Computed values

Calculations on gamma′-Fe3PdN with DFT (PBEsol) yield a total magnetic moment per atom of 1.59 μ_B/atom.
With PET-OMAD-S (machine-learned potential), we obtain for PdS (P42/mmc, no. 131) a G_VRH of 17.87 GPa, a polycrystalline Young's modulus (Hill) of 50.75 GPa, a C11 of 137.1 GPa, a C12 of 53.92 GPa, a C13 of 112.7 GPa and a C33 of 227.9 GPa.